Computed values

## reaction AlH2(Me-amd)* → AlH(Me-amd)* + H* on Ir(111), Me-amd: N,N'-dimethylacetamidinate
harmonic transition-state theory on RPBE//rev-vdW-DF2 results
remark: a bond is so stretched that an adsorbate may be little more than its pieces
log10 of the forward rate coefficient in s⁻¹ at 200 °C: 12.5
log10 of the forward rate coefficient in s⁻¹ at 300 °C: 12.7
log10 of the forward rate coefficient in s⁻¹ at 400 °C: 12.8
log10 of the reverse rate coefficient in s⁻¹ per surface site at 300 °C, for unit coverages of the reacting species: 12.7

## reaction of adsorbed CuI with adsorbed B to give adsorbed Cu and adsorbed BI on the (111) surface of copper
harmonic transition-state theory on r2SCAN+rVV10//rev-vdW-DF2 results
remark: the same calculation in rev-vdW-DF2 missed its lab check on barriers; the saddle is only one stage's, and another may be higher; a lower minimum lies just before the saddle; DFT didn't follow the whole path
common logarithm of the rate constant of the forward reaction in s⁻¹ per site, at 200 °C and unit coverages: 12.3
common logarithm of the rate constant of the forward reaction in s⁻¹ per site, at 300 °C and unit coverages: 12.3
common logarithm of the rate constant of the forward reaction in s⁻¹ per site, at 400 °C and unit coverages: 12.3

## bond cleavage in CH3CHCH2* yielding CH3CHCH* and H* on the Mo/N-terminated (001) facet of β-phase Mo2N
harmonic transition-state theory on optB88-vdW//rev-vdW-DF2 results
remark: the same calculation in rev-vdW-DF2 missed its lab check on barriers
log10 of the forward rate coefficient in s⁻¹ at 200 °C: 8.5
log10 of the forward rate coefficient in s⁻¹ at 300 °C: 9.3
log10 of the forward rate coefficient in s⁻¹ at 400 °C: 9.8
log10 of the reverse rate coefficient in s⁻¹ per surface site at 300 °C, for unit coverages of the reacting species: 7.3
log10 of the reaction probability per gas-surface collision at 300 °C: 0.0

## bimolecular surface reaction of Al(CH3)2 and MoCl5 adsorbates to Al(CH3)2Cl and MoCl4 adsorbates on the (111) face of molybdenum
harmonic transition-state theory on optB88-vdW//rev-vdW-DF2 results
remark: the same calculation in rev-vdW-DF2 missed its lab check on barriers; a lower minimum lies just before the saddle; no saddle was found on the path; further bonds break past the saddle
common logarithm of the rate constant of the forward reaction in s⁻¹ per site, at 200 °C and unit coverages: 13.0
common logarithm of the rate constant of the forward reaction in s⁻¹ per site, at 300 °C and unit coverages: 13.1
common logarithm of the rate constant of the forward reaction in s⁻¹ per site, at 400 °C and unit coverages: 13.1

## elementary step cyclo[C(CC)CHCHC(CH2)CHCH]* + O* -> cyclo[C(CC)CHCHC(CH)CHCH]* + OH* on the Ru(0001) surface
harmonic transition-state theory on r2SCAN+rVV10//rev-vdW-DF2 results
remark: the same calculation in rev-vdW-DF2 missed its lab check on barriers
common logarithm of the rate constant of the forward reaction in s⁻¹ per site, at 200 °C and unit coverages: -4.4
common logarithm of the rate constant of the forward reaction in s⁻¹ per site, at 300 °C and unit coverages: -1.4
common logarithm of the rate constant of the forward reaction in s⁻¹ per site, at 400 °C and unit coverages: 0.8
log10 of the reverse rate coefficient in s⁻¹ per surface site at 300 °C, for unit coverages of the reacting species: 4.9

## hydrogen transfer from adsorbed CH2CH to the Si-terminated (10-11) surface of hexagonal MoSi2 to form adsorbed CH2C
harmonic transition-state theory on r2SCAN+rVV10//rev-vdW-DF2 results
remark: the same calculation in rev-vdW-DF2 missed its lab check on barriers
log10 of the forward rate coefficient in s⁻¹ at 200 °C: 2.1
log10 of the forward rate coefficient in s⁻¹ at 300 °C: 4.0
log10 of the forward rate coefficient in s⁻¹ at 400 °C: 5.4
log10 of the reverse rate coefficient in s⁻¹ per surface site at 300 °C, for unit coverages of the reacting species: 2.9

## reaction Al(CH3CH(CH2)CH3)3Br* + TiBr3* → Al(CH3CH(CH2)CH3)2Br* + Ti(CH3CH(CH2)CH3)Br3* on Al-terminated γ-TiAl(110)
harmonic transition-state theory on RPBE//rev-vdW-DF2 results
remark: may include the slab's own magnetism
common logarithm of the rate constant of the forward reaction in s⁻¹ per site, at 200 °C and unit coverages: -0.9
common logarithm of the rate constant of the forward reaction in s⁻¹ per site, at 300 °C and unit coverages: 1.3
common logarithm of the rate constant of the forward reaction in s⁻¹ per site, at 400 °C and unit coverages: 2.9

## the reaction SiBrI* → SiBr* + I* on Si/Ti-terminated C54-TiSi2(131) (axes a < b < c)
harmonic transition-state theory on rev-vdW-DF2 results
remark: this method missed its lab check on barriers; a bond is so stretched that an adsorbate may be little more than its pieces; a lower path, on which other bonds change too, may exist; the barrier may be far too high, as the path may not begin at the reactant's lowest pose; the path may not begin at the reactant's pose
log10 of the forward rate coefficient in s⁻¹ at 200 °C: 1.6
log10 of the forward rate coefficient in s⁻¹ at 300 °C: 3.6
log10 of the forward rate coefficient in s⁻¹ at 400 °C: 5.0

## cleavage of one Cl atom from adsorbed SiH2Cl2 to form SiH2Cl* and Cl* on the Sc/Si termination of ScSi(010) (axes chosen so that c < a < b)
harmonic transition-state theory on rev-vdW-DF2 results
remark: this method missed its lab check on barriers; it probably has a faster way to split; no saddle was found on the path
log10 of the forward rate coefficient in s⁻¹ at 200 °C: 13.0
log10 of the forward rate coefficient in s⁻¹ at 300 °C: 13.1
log10 of the forward rate coefficient in s⁻¹ at 400 °C: 13.1
log10 of the reaction probability per gas-surface collision at 300 °C: 0.0

## the reaction CH3NC(CH3)NCH* → CH3NC(CH3)N* + CH* on Ru/Si-terminated CsCl-type RuSi(110)
harmonic transition-state theory on optB88-vdW//rev-vdW-DF2 results
remark: the same calculation in rev-vdW-DF2 missed its lab check on barriers
log10 of the forward rate coefficient in s⁻¹ at 200 °C: 3.5
log10 of the forward rate coefficient in s⁻¹ at 300 °C: 5.2
log10 of the forward rate coefficient in s⁻¹ at 400 °C: 6.4
log10 of the reverse rate coefficient in s⁻¹ per surface site at 300 °C, for unit coverages of the reacting species: 5.4

## surface reaction SiH3F_ads → SiH3_ads + F_ads on NiSi(111), Ni/Si termination
harmonic transition-state theory on RPBE//rev-vdW-DF2 results
remark: the reactant is unbound in this method, so this means little
log10 of the forward rate coefficient in s⁻¹ at 200 °C: 3.2
log10 of the forward rate coefficient in s⁻¹ at 300 °C: 4.7
log10 of the forward rate coefficient in s⁻¹ at 400 °C: 5.8

## the reaction RhCp(CO)2* → RhCp(CO)* + CO* on Rh(111) precovered with 10.2 O per nm², 1.57 nm² cell
harmonic transition-state theory on RPBE//rev-vdW-DF2 results
remark: may be too fast, as any rise to the separated fragments isn't counted; the reactant is unbound in this method, so this means little
log10 of the forward rate coefficient in s⁻¹ at 200 °C: 9.8
log10 of the forward rate coefficient in s⁻¹ at 300 °C: 10.3
log10 of the forward rate coefficient in s⁻¹ at 400 °C: 10.6

## reaction Ir(C2H4)(Cp)* → Ir(C2H4)* + (Cp)* on Al/Ir-terminated IrAl(110)
harmonic transition-state theory on r2SCAN+rVV10//rev-vdW-DF2 results
remark: the same calculation in rev-vdW-DF2 missed its lab check on barriers
log10 of the forward rate coefficient in s⁻¹ at 200 °C: 4.5
log10 of the forward rate coefficient in s⁻¹ at 300 °C: 6.0
log10 of the forward rate coefficient in s⁻¹ at 400 °C: 7.0
log10 of the reverse rate coefficient in s⁻¹ per surface site at 300 °C, for unit coverages of the reacting species: 7.4

## CH2N* → CH2* + N* on the Si-terminated CoSi2(111) surface
harmonic transition-state theory on rev-vdW-DF2 results
remark: this method missed its lab check on barriers
log10 of the forward rate coefficient in s⁻¹ at 200 °C: -6.6
log10 of the forward rate coefficient in s⁻¹ at 300 °C: -3.3
log10 of the forward rate coefficient in s⁻¹ at 400 °C: -0.9

## reaction Ir(EtCp)* → Ir(cyclo[C(CHCH3)CHCHCHCH])* + H* on Si-terminated IrSi(011) (axes b < a < c)
harmonic transition-state theory on optB88-vdW//rev-vdW-DF2 results
remark: the same calculation in rev-vdW-DF2 missed its lab check on barriers; the barrier may be too low, as DFT didn't follow the whole path
log10 of the forward rate coefficient in s⁻¹ at 200 °C: 5.7
log10 of the forward rate coefficient in s⁻¹ at 300 °C: 6.9
log10 of the forward rate coefficient in s⁻¹ at 400 °C: 7.8
log10 of the reverse rate coefficient in s⁻¹ per surface site at 300 °C, for unit coverages of the reacting species: 4.6

## the reaction AlH(CH3)2* → AlH(CH3)* + CH3* on Al-terminated θ-CuAl2(001) precovered with 2.2 acac per nm², 1.83 nm² cell, acac: acetylacetonate
harmonic transition-state theory on rev-vdW-DF2 results
remark: this method missed its lab check on clean surfaces' barriers; the surface itself rearranges; the layer rearranges into a lower form than its reference; the layer has a lower arrangement that the search missed; counts from the reactant's rearranged layer
log10 of the forward rate coefficient in s⁻¹ at 200 °C: 12.4
log10 of the forward rate coefficient in s⁻¹ at 300 °C: 12.5
log10 of the forward rate coefficient in s⁻¹ at 400 °C: 12.5

## AlHCl2* → AlCl2* + H* on the Al-terminated Al3Ti(110) surface
harmonic transition-state theory on r2SCAN+rVV10//rev-vdW-DF2 results
remark: the same calculation in rev-vdW-DF2 missed its lab check on barriers
log10 of the forward rate coefficient in s⁻¹ at 200 °C: 9.3
log10 of the forward rate coefficient in s⁻¹ at 300 °C: 10.1
log10 of the forward rate coefficient in s⁻¹ at 400 °C: 10.6
log10 of the reverse rate coefficient in s⁻¹ per surface site at 300 °C, for unit coverages of the reacting species: 10.0
log10 of the reaction probability per gas-surface collision at 300 °C: 0.0

## reaction cyclo[C(CCH2)CHCHCHCH]* → cyclo[C(C)CHCHCHCH]* + CH2* on Ni-terminated δ-Ni2Si(100) (axes b < a < c)
harmonic transition-state theory on r2SCAN+rVV10//rev-vdW-DF2 results
remark: the same calculation in rev-vdW-DF2 missed its lab check on barriers
log10 of the forward rate coefficient in s⁻¹ at 200 °C: -0.1
log10 of the forward rate coefficient in s⁻¹ at 300 °C: 2.1
log10 of the forward rate coefficient in s⁻¹ at 400 °C: 3.7
log10 of the reverse rate coefficient in s⁻¹ per surface site at 300 °C, for unit coverages of the reacting species: 8.0
log10 of the reaction probability per gas-surface collision at 300 °C: 0.0

## the reaction Co(CH2CHCH2)(CO)2* → Co(CO)2* + CH2CHCH2* on Co/Si-terminated CoSi(100)
harmonic transition-state theory on r2SCAN+rVV10//rev-vdW-DF2 results
remark: the same calculation in rev-vdW-DF2 missed its lab check on barriers; the slab's lower magnetic state isn't used
log10 of the forward rate coefficient in s⁻¹ at 200 °C: 5.7
log10 of the forward rate coefficient in s⁻¹ at 300 °C: 7.0
log10 of the forward rate coefficient in s⁻¹ at 400 °C: 8.0
log10 of the reverse rate coefficient in s⁻¹ per surface site at 300 °C, for unit coverages of the reacting species: 4.0

## surface reaction Al(CH3)2F_ads → Al(CH3)2_ads + F_ads on RhAl(110), Al/Rh termination
harmonic transition-state theory on RPBE//rev-vdW-DF2 results
log10 of the forward rate coefficient in s⁻¹ at 200 °C: 7.2
log10 of the forward rate coefficient in s⁻¹ at 300 °C: 8.6
log10 of the forward rate coefficient in s⁻¹ at 400 °C: 9.5
log10 of the reverse rate coefficient in s⁻¹ per surface site at 300 °C, for unit coverages of the reacting species: 13.1
log10 of the reaction probability per gas-surface collision at 300 °C: -3.9

## BOC(CH3)(CHC(CH3)(O))(a) fragmentation to acac(a) + B(a) on (111)-oriented nickel, acac: acetylacetonate
harmonic transition-state theory on rev-vdW-DF2 results
remark: this method missed its lab check on barriers
log10 of the forward rate coefficient in s⁻¹ at 200 °C: -5.4
log10 of the forward rate coefficient in s⁻¹ at 300 °C: -2.1
log10 of the forward rate coefficient in s⁻¹ at 400 °C: 0.2
log10 of the reverse rate coefficient in s⁻¹ per surface site at 300 °C, for unit coverages of the reacting species: 7.4

## reaction Pt(CH3)3(Cp)* + H* → Pt(CH3)3* + CpH* on Si-terminated PtSi(011) (axes b < a < c)
harmonic transition-state theory on optB88-vdW//rev-vdW-DF2 results
remark: the same calculation in rev-vdW-DF2 missed its lab check on barriers; the path may rise further; a much lower path may exist; only an estimate, as no saddle converged
common logarithm of the rate constant of the forward reaction in s⁻¹ per site, at 200 °C and unit coverages: -1.2
common logarithm of the rate constant of the forward reaction in s⁻¹ per site, at 300 °C and unit coverages: 1.0
common logarithm of the rate constant of the forward reaction in s⁻¹ per site, at 400 °C and unit coverages: 2.6
log10 of the reverse rate coefficient in s⁻¹ per surface site at 300 °C, for unit coverages of the reacting species: -17.2

## the reaction Al(CH2CHCH2)(C2H5)* → Al(CH2CHCH2)* + C2H5* on Al/Co-terminated CoAl(110)
harmonic transition-state theory on r2SCAN+rVV10//rev-vdW-DF2 results
remark: the same calculation in rev-vdW-DF2 missed its lab check on barriers; the slab's lower magnetic state isn't used
log10 of the forward rate coefficient in s⁻¹ at 200 °C: 1.6
log10 of the forward rate coefficient in s⁻¹ at 300 °C: 3.4
log10 of the forward rate coefficient in s⁻¹ at 400 °C: 4.7
log10 of the reverse rate coefficient in s⁻¹ per surface site at 300 °C, for unit coverages of the reacting species: 3.5

## the reaction AlCl3* → AlCl2* + Cl* on W(110)
harmonic transition-state theory on rev-vdW-DF2 results
remark: this method missed its lab check on barriers; it probably has a faster way to split
log10 of the forward rate coefficient in s⁻¹ at 200 °C: 12.6
log10 of the forward rate coefficient in s⁻¹ at 300 °C: 12.6
log10 of the forward rate coefficient in s⁻¹ at 400 °C: 12.6
log10 of the reaction probability per gas-surface collision at 300 °C: 0.0